Calculated properties

[r²SCAN] (110) monoclinic bismuth scandate surface, top layer half a plane of Sc, then O: surface energy = 1.13 J/m2
[r²SCAN] (001) Mg₂CoIr₅B₂ surface in P4/mbm, no. 127, top layer half a plane of Mg₂CoB₂, then 5 Ir: surface energy = 2.65 J/m2